wurtzite AlN (P63mc), Co on Al's site, charge +2, no free-carrier scattering, averaged over directions; r2SCAN + T-matrix and Boltzmann transport (remark: this method missed its lab check on dopants that give free carriers; the defect's scattering is probably a little low); lattice thermal conductivity at 300 K (1e17 defects/cm³): 344 W/(m K); lattice thermal conductivity at 300 K (1e18 defects/cm³): 339 W/(m K); lattice thermal conductivity at 300 K (1e19 defects/cm³): 301 W/(m K); lattice thermal conductivity at 300 K (1e20 defects/cm³): 179 W/(m K); lattice thermal conductivity at 300 K (1e21 defects/cm³): 70.8 W/(m K)
hydroxylated (-111) surface of monoclinic HfO2, bearing 2.3 terminal and 2.3 bridging OH groups per square nanometre, reaction Co(CO)3(NO) → Co(CO)2(NO)* + CO (neutral ligand's displacement), cell cross-section 1.31 nm² parallel to the surface; RPBE//r2SCAN+rVV10 (remark: not checked against measurements; a higher saddle may lie on the way; a more strongly bound state lies off this path); activation barrier (from the adsorbed state): 1.31 eV; overall barrier (largest rise from any state to a later one, desorption included): 1.80 eV